Computed values

According to r2SCAN+rVV10 with independent particles and HSE06's gap, Mg2SnS2Cl4 [P-3m1] has a spread of the onset of absorption between polarisations of 0.94 eV, an electronic permittivity by independent particles of 4.17, a limiting solar efficiency of a film 500 nm thick of 3.3 % and an absorption coefficient at 589 nm of 0.00 per μm.

At the r2SCAN+rVV10 with independent particles and HSE06's gap level, Ca10Sr5Li2Si4S18 [P3m1] shows a spread of the onset of absorption between polarisations of 2.00 eV, an electronic permittivity by independent particles of 5.08, a limiting solar efficiency of a film 500 nm thick of 23.6 % and an absorption coefficient at 589 nm of 1.41 per μm.

According to r2SCAN+rVV10 with independent particles and G0W0's gap, GaCsSb4 [Pnma] (gap: G0W0, wavelength: 589, thickness: 30) has a spread of the onset of absorption between polarisations of 0.33 eV, an absorption coefficient at 589 nm of 5.54 per μm, a limiting solar efficiency of a film 30 nm thick of 8.1 % and an electronic permittivity by independent particles of 10.56.

According to r2SCAN+U with independent particles and r2SCAN+U's gap, LuCuO3 [Pnma] has a spread of the onset of absorption between polarisations of 0.04 eV, an electronic permittivity by independent particles of 11.09, an absorption coefficient at 589 nm of 42.73 per μm and a limiting solar efficiency of a film 50 nm thick of 28.5 %.

At the r2SCAN with independent particles and HSE06's gap level, W5Te2Se2S6 [P-6] shows a spread of the onset of absorption between polarisations of 1.14 eV, an electronic permittivity by independent particles of 12.51, a limiting solar efficiency of a film 500 nm thick of 27.2 % and an absorption coefficient at 589 nm of 3.25 per μm.

At the r2SCAN+U with independent particles and r2SCAN+U's gap level, V2TaTiO5N [P1] shows a spread of the onset of absorption between polarisations of 0.08 eV, an electronic permittivity by independent particles of 8.90, an absorption coefficient at 589 nm of 16.69 per μm and a limiting solar efficiency of a film 30 nm thick of 17.3 %.

At the r2SCAN with independent particles and HSE06's gap level, GdBiFe2O6 [Pmc21] (gap: HSE06, wavelength: 589, thickness: 500) shows a spread of the onset of absorption between polarisations of 0.02 eV, an absorption coefficient at 589 nm of 0.00 per μm, a limiting solar efficiency of a film 500 nm thick of 1.3 %, an electronic permittivity by independent particles of 5.82 and a Abbe number of 14.5.

At the r2SCAN+rVV10 with independent particles and HSE06's gap level, TiWMoO8 [P21] (gap: HSE06, wavelength: 589, thickness: 500) shows a spread of the onset of absorption between polarisations of 0.31 eV, an absorption coefficient at 589 nm of 0.00 per μm, a limiting solar efficiency of a film 500 nm thick of 1.7 %, an electronic permittivity by independent particles of 5.91 and a Abbe number of 15.7.